Computed values

Within MS1, the neutral Ga$_{In}$ defect (site 1 of 2) in monoclinic In$_{2}$Ga$_{3}$Al$_{3}$P$_{8}$ [Pm, no. 6] (32 atoms/cell) is found to have a theoretical widest DOS gap near the Fermi level E$_{F}$ of 1.833 eV and a theoretical energy separation between the highest filled and lowest empty states of 1.833 eV.